DFT results

Crystal; Method; Remark; E_form of the neutral defect, W-rich, Pd reference: fcc bulk [eV]; E_form of the neutral defect, Se-rich, Pd reference: fcc bulk [eV]
Pd substitutional at the W site of freestanding single-layer 2H-WSe₂; HSE06 hybrid DFT; "a hybrid suits the metal reservoir poorly; a lower bound, as the guest's own compounds aren't counted; not checked against measurements"; 3.74; 1.79